1. a free-standing (101) film of 6 cation layers cut from tetragonal (P42/nmc) HfO2, indexed on a 3.6 × 3.6 × 5.2 Å cell, with 2 H2O taken up on each face per 45 Å² cell: r²SCAN+rVV10 (remark: not checked against measurements; sensitive to the arrangement of H; the k-mesh can miss a band edge) ionisation potential referenced to the higher of the two faces' vacuum levels 6.93 eV, ionization energy (IE) on the side with the lower vacuum energy 6.85 eV, higher-vacuum-level-side electron affinity 2.21 eV, electron affinity (EA) on the lower-vacuum-level side 2.13 eV, calculated VBM–CBM gap (counting any surface states) 4.72 eV